{"compound": "hydroxylated monoclinic ZrO2(-111), with 4.5 bridging OH per nm²", "system": "reaction O-H* + TaCl5 → O-TaCl4* + HCl (first ligand exchange), 1.33 nm² cell", "method": "r2SCAN+rVV10", "new Ta-O bond length in the product [angstrom]": 1.80}